Computed values

Compound & System & Theory & Remark & Electron affinity referenced to the higher of the slab's two vacuum levels [eV] & E$_{vac}$ − E$_{CBM}$ on the side where the vacuum level is lower [eV] \\
\hline
slab model of the orthorhombic Pbcn Hf$_{0.5}$Zr$_{0.5}$O$_2$ (010) surface (free-standing, 6 cation layers) & indexed on a 4.9 × 5.7 × 5.2 Å cell, Hf and Zr in alternate planes, with 1 H2O taken up on each face per 26 Å² cell & one-shot HSE06 on r2SCAN+rVV10 orbitals and geometries & not checked against measurements; it may have no barrier to the lower form; sensitive to the arrangement of H; only metastable; the k-mesh can miss a band edge & 2.10 & 1.56 \\